PBE+rVV10L gives the (010) surface of TiW (Cmmm) (13.7 Å film) (remark: doubtful: it includes the strain energy of another functional's geometry) a surface energy of 2.7 J/m2.
AM05 gives a (0001)-oriented surface of C40 TaGe2 (slab thickness = 9.0 Å) (remark: doubtful: it includes the strain energy of another functional's geometry) a surface energy of 2.1 J/m2.
GGA-PBEsol gives a (001)-oriented surface of NiSi (Pmmn) (slab thickness = 9.4 Å) a surface energy of 2.1 J/m2.
EAM (force field) predicts that a (110)-oriented surface of Cu3Ni2 (I4/mmm) (slab thickness = 7.0 Å) has a surface energy of 2.5 J/m2.
PET-OMat-S (machine-learned potential) gives a (010)-oriented surface of RuTiO4 (Cmmm) (slab thickness = 9.9 Å) a surface energy of 0.6 J/m2.
PET-OMat-S (machine-learned potential) predicts that a (11-20)-oriented surface of B2NP (R3m) (slab thickness = 7.2 Å) has a surface energy of 0.5 J/m2.
SevenNet-l3i5+D3(BJ) (machine-learned potential) gives a (100)-oriented surface of monoclinic GaAlO3 (C2/m) (slab thickness = 5.9 Å) a surface energy of 0.7 J/m2.
GGA-PBEsol predicts that the (11-20) surface of Ba2N (R-3m) (6.0 Å film) has a surface energy of 0.6 J/m2.
MEAM (force field) gives a (0001)-oriented surface of CoFe4 (R-3m) (slab thickness = 12.3 Å) a surface energy of 2.7 J/m2.
r²SCAN gives a (110)-oriented surface of zircon-type YAsO4 (I41/amd) (slab thickness = 5.0 Å) a surface energy of 1.0 J/m2.
LDA predicts that a (010)-oriented surface of AlMo3 (Immm) (slab thickness = 6.6 Å) (remark: doubtful: it includes the strain energy of another functional's geometry) has a surface energy of 2.8 J/m2.
r²SCAN predicts that a (11-20)-oriented surface of PtSeTe (P3m1) (slab thickness = 9.8 Å) (remark: doubtful: it includes the strain energy of another functional's geometry) has a surface energy of 0.9 J/m2.
MACE-MPA-0 (machine-learned potential) predicts that a (010)-oriented surface of MnP-type NiGe (slab thickness = 7.0 Å) has a surface energy of 1.3 J/m2.
MACE-MPA-0 (machine-learned potential) predicts that a (11-20)-oriented surface of TaCr3CN3 (P3m1) (slab thickness = 5.5 Å) has a surface energy of 1.7 J/m2.
EAM (force field) gives a (111)-oriented surface of β-Pd3Mg (slab thickness = 4.5 Å) a surface energy of 1.0 J/m2.
GGA-PBEsol predicts that the (100) surface of TiNiGe (Pnma) (9.3 Å film) has a surface energy of 2.5 J/m2.